First-principles data

| Crystal | Space group | System | Theory | Remark | Result |
|---|---|---|---|---|---|
| AlNbO4 | P-4m2 | - | DFT-LDA | doubtful | hole effective mass m$_{h}$* harmonically averaged over directions 0.998 m0 |
| NbSi$_{5}$C$_{3}$Ge$_{3}$ | P3m1 | - | rSCAN | - | N(E) within ~0.4 eV of E$_{F}$ 0.277 states/eV per atom |
| Ba2BiTaO6 | R-3 | - | DFT (PBEsol) | - | E$_{f}$ -2.63 eV/atom |
| tetragonal PbTiO3 | P4mm | -1.5% biaxial strain in the (001) plane | DFT (PBEsol) | - | lattice strain perpendicular to the (001) planes 5.428 % |